Ga(CH5N)H3 crystal (CH5N: SMILES CN), molecular solid, C2/c, 4 f.u. per primitive cell by PBE0-D4//rev-vdW-DF2 (remark: the same calculation in rev-vdW-DF2 missed its lab check on differences between like compounds) → static sublimation energy (no vibrations) 86.4 kJ/mol, sublimation enthalpy at 298 K 81.2 kJ/mol, D4 dispersion part of the static sublimation energy 46.2 kJ/mol
the aqueous cleavage of the Si-O bond of Si(OH)2-O in the ring Si(OH)2O(Si(OH)2O)2 (a cluster model of strained SiO2) by water (helped by H3PO4), 3 further explicit waters, etchant at 1 mol/L, associative path by r2SCAN-D4/SMD//B3LYP-D4 (remark: this method missed its lab check) → Gibbs energy of the reactant complex relative to the separated reactants (25 °C) -0.3 kJ/mol, Gibbs energy of the first transition state relative to the separated reactants (Si-O forms, 25 °C) 30.4 kJ/mol, Gibbs energy of the intermediate relative to the separated reactants (adduct, 25 °C) 28.4 kJ/mol, Gibbs energy of the second transition state relative to the separated reactants (Si-O breaks and 3 H transfers, 25 °C) 55.4 kJ/mol, Gibbs energy of the product complex relative to the separated reactants (25 °C) 12.0 kJ/mol
elementary step CH3NC(CH3)NCH2* + * → CH3NC(CH3)NCH* + H* on Ru(10-11) by r2SCAN+rVV10//rev-vdW-DF2 (remark: not checked against measurements) → reaction energy (each species adsorbed separately) -0.62 eV
monoclinic zirconium oxide, Ca_Zr, ground-state structure at each charge state q by hybrid DFT (HSE06) (remark: not checked against measurements) → relaxation volume (charge -2, Fermi level at the valence band top) 7.8 Å³, relaxation volume (charge -2, Fermi level at the conduction band bottom) 9.0 Å³, slope of the formation energy with tensile biaxial strain in the (001) plane (charge -2, Fermi level at the valence band top) -223 meV/%, slope of the formation energy with tensile strain under uniaxial stress along [100] (charge -2, Fermi level at the valence band top) -117 meV/%
RuCl2(CO)(g) dissociating to RuCl2(g) and CO(g) by B2GP-PLYP-D3(BJ)//ωB97X-D3(BJ) (remark: not checked against measurements) → bond dissociation energy at 0 K 1.38 eV
alpha-quartz silicon dioxide (space group P3_221), (F_O–As_Si) defect complex, charge -1, spin 1/2, about C1 symmetry, nucleus: F with 1 Si at 1.58 Å, part of the defect, 2.83 Å from the atom with the most spin by DD-PBE0 on HSE06 geometries (remark: this charge is never the stable one) → isotropic ¹⁹F hyperfine coupling a 156 MHz, axial ¹⁹F hyperfine coupling b (A∥ = a + 2b) 13.7 MHz, net spin on the atom (in its Voronoi cell) 0.032 electrons
substitutional Si at a lattice site 0.7 Å below the stepped Ir(211) surface by rev-vdW-DF2 (remark: this method missed its lab check on pure metals) → substitution energy (Si taken from solid Si, Ir returned to solid Ir) -1.41 eV, segregation energy (from the like site 4.6 Å deep, negative if this site is favored) -1.23 eV
monoclinic hafnium dioxide (space group P2_1/c), Ag_Hf, total magnetization (μB): 0 for q = -1, 1 for q = -2 by hybrid DFT (HSE06) → transition level above valence band (-1/-2) 2.11 eV, transition level below conduction band (-1/-2) 3.61 eV
O vacancy close to the interface of polar 4H-SiC surfaces with nitrided SiO2, defect 3.0 Å deep in amorphous SiO2 from interface no. 1, nitridated SiO2 on the Si face of (0001) 4H-SiC, at a site bound to 2 Si by HISS (remark: one site in one model; a lower state of another sort isn't counted; the same calculation in HSE06 missed its lab check) → transition level above valence band of 4H-SiC (+2/0) 1.17 eV
monoclinic (P21/c) HfO2 with Gd on 6.25% of the cation sites and compensating vacancies on 1.56% of the O sites, clamped to the polar phase's (001) plane at +1% biaxial strain, in its own lowest orientation, one quasi-random Hf30Gd2O63 cell by DFT-LDA (remark: not checked against measurements) → mean static permittivity (at fixed strain) 17.7, static permittivity normal to the film (at fixed strain, with its long axis along the film's normal and its twofold axis in the film's plane) 14.9, mean optical permittivity 4.93, lowest principal static permittivity (at fixed strain) 14.6, middle principal static permittivity (at fixed strain) 18.9, highest principal static permittivity (at fixed strain) 19.6
thermal ALD of NiSi on Ni/Si-terminated NiSi(111) from Ni(CH2CHCH2)Cp, then SiH4, then H2, doses: 10 Pa for 2 s then 100 Pa for 10 s then 100 Pa for 10 s, with 5 s purges by a mean-field microkinetic model on r2SCAN+rVV10//rev-vdW-DF2 (worse than guessing on published processes) (remark: this model missed its lab check; the model has no sink for the precursor's carbon, so any that stays limits growth; no growth of NiSi, with solid C favoured; that may be false, as this functional puts deposition too far uphill; not yet steady) → net Ni growth per cycle (200 °C) 0.018 atoms/nm², net Si growth per cycle (200 °C) 0.031 atoms/nm²
neutral F atom interacting with a neutral Sr atom in vacuum, lowest state found, E(AB) − E(A) − E(B) by scalar-relativistic CCSD(T) (remark: not checked against measurements) → interaction energy (1.6 Å apart) -1.770 eV, interaction energy (1.8 Å apart) -4.473 eV
gas-phase reaction SiMe2F2 → SiMeF2 + Me by a collision-limit estimate on CCSD(T)//PBE0-D3(BJ) (remark: not checked against measurements) → log10 of an upper bound on the high-pressure rate constant in s⁻¹ (200 °C) -26.3, log10 of an upper bound on the high-pressure rate constant in s⁻¹ (300 °C) -18.4, log10 of an upper bound on the high-pressure rate constant in s⁻¹ (400 °C) -12.9
neutral K atom interacting with a neutral Os atom in vacuum, lowest electronic state found, positive when Os carries the partial positive charge by scalar-relativistic r2SCAN → dipole moment (0.3 Å apart) 1.37 D, dipole moment (0.35 Å apart) 1.75 D, dipole moment (0.4 Å apart) 1.73 D, dipole moment (0.45 Å apart) 1.35 D, dipole moment (0.5 Å apart) 0.56 D, dipole moment (0.6 Å apart) -0.38 D
carborundum (space group P6_3mc), Si_i at the 90° Si-core Shockley partial in the basal plane, 4H polytype, Burgers vector 1/3⟨1-100⟩, line along ⟨11-20⟩, glide plane (0001), core structure: glide set, with the double-period reconstruction, one defect per 12.3 Å of line by HSE06 on r2SCAN geometries (remark: the same calculation in r2SCAN missed its lab check in Si) → binding energy to the dislocation (positive if they attract, Fermi level at mid-gap, charge +1 at the core and +2 in the bulk) 4.11 eV, binding energy to the dislocation (positive if they attract, charge +2) 3.83 eV, binding energy to the dislocation (positive if they attract, charge 0) 4.91 eV
amorphous solid Mo60Si15N25, structure obtained by quenching the liquid by DFT (PBEsol) (remark: a learned potential made the glass) → density 8.40 g/cm³